Computed values

At the ωB97X-D3(BJ) level, the gas-phase addition reaction of RuOF4 with SiH4 giving RuH(SiH3O)F4 (remark: spin-contaminated; a species has a lower, rearranged form) shows a Hirshfeld partial charge on Ru in the reaction product of 0.80 e and a Hirshfeld partial charge on Si in the reaction product of 0.42 e.